| Crystal | Symmetry | Theory | Remark | ΔE_f [eV per atom] |
|---|---|---|---|---|
| tetragonal Ba₅Sb₂OTe | P4/mmm | HSE06 | - | -1.74 |
| tetragonal Ga₂Cu₂La | P4/nmm | r2SCAN | - | -0.48 |
| trigonal GaHfZrC | P3m1 | PBEsol | - | -0.81 |
| monoclinic Zn₂MgCa₃N₂As₂ | Pm | r2SCAN | - | -0.91 |
| Tl2GeTe | I-42d | vdW-DF2 | doubtful: it includes the strain energy of another functional's geometry | 0.18 |
| rhombohedral Sn₂NiMgO₆ | R3 | r2SCAN | - | -1.92 |
| monoclinic Ga₂ZrHf | C2 | r2SCAN | - | -0.67 |
| monoclinic IrCe₂Ge | P2₁/m | PBEsol | - | -0.71 |
| trigonal AlGa₇N₄P₄ | P3m1 | PET-OMat-S (machine-learned potential) | - | -0.25 |
| CoPt2Cu | P4/mmm | rSCAN | doubtful: it includes the strain energy of another functional's geometry | -0.17 |
| rhombohedral CuLaN₃ | R3̄m | PBEsol | - | 0.28 |
| orthorhombic SnZrFr₈Te₈ | Amm2 | PET-MAD-S 1.6 (machine-learned potential) | - | -1.07 |
| MoNi4 | I4/m | optB86b-vdW | - | -0.10 |
| orthorhombic SnLaO₂Br | Fmm2 | r2SCAN | - | -2.55 |
| orthorhombic SnSiGe₂ | Pmc2₁ | PBEsol+D3(BJ) | - | 0.06 |
| B5SbAs4 | R3m | PBEsol | - | 0.10 |